Simulation summary

monoclinic ZrO₂ in P2₁/c, Al_{Zr}–Cl_{O} pair, charge -1, spin 1/2, on the O site with 3 Zr at a mean 2.09 Å, about C1 symmetry, nucleus: Zr with 7 O at 2.03 to 2.33 Å, 3.96 Å from the atom with the most spin
functional: PBEsol on HSE06 geometries
remark: not checked against measurements
⁹¹Zr nuclear quadrupole coupling constant (NQCC): -31.9 MHz